With optB86b-vdW, we obtain for Li (Im-3m) a C33 of 14.5 GPa.